Calculated properties

We ran DFT (r2SCAN) on a (11-20)-oriented surface of Ti<sub>2</sub>NbAl<sub>3</sub> (P-3m1, no. 164) (6.8 Å film) and found that its work function is 4.38 eV.